First-principles data

When Ca on Zr's site next to a vacancy of O in monoclinic ZrO2 [P21/c] (charge -1, spin 1/2, on the O site with 3 Zr at a mean 2.09 Å, about C1 symmetry, nucleus: Zr with 6 O at 2.04 to 2.26 Å, with the most spin) is calculated with HSE06 (remark: hardly checked against measurements for such a metal; the orbital term is left out, and may be large; the isotropic part lacks core polarization), the axial ⁹¹Zr hyperfine coupling b (A∥ = a + 2b) is -15.9 MHz.